RPBE gives Ag_2 on TiN(111):F, with F in all sites of the next N layer (lowest-energy geometry found, no chemical reaction with the support) (remark: the same calculation in r2SCAN+rVV10 missed its lab check; an idealized termination) an island binding energy per atom with respect to well-separated adatoms (> 0 if bound) of 0.78 eV, a single-atom removal energy, referenced to an isolated adatom on the surface of 1.56 eV, an E_f/atom, referenced to the bulk metal of 1.22 eV and an energy released per atom on forming the adsorbed cluster from free gas-phase atoms (positive if exothermic) of 0.79 eV.
rev-vdW-DF2 predicts that In_4 cluster on Si(100)-(2×1) with H on both dimer atoms, one apiece (lowest-energy geometry found, no chemical reaction with the support) (remark: the same calculation in r2SCAN+rVV10 missed its lab check; rests on an intact structure that is metastable against reacting with the surface; the flat form isn't level) has an island binding energy per atom with respect to well-separated adatoms (> 0 if bound) of 0.42 eV, a single-atom removal energy, referenced to an isolated adatom on the surface of 0.68 eV, an energy released per atom on forming the adsorbed cluster from free gas-phase atoms (positive if exothermic) of 1.51 eV and a splitting energy into 2-atom + 2-atom adsorbed clusters of 0.74 eV.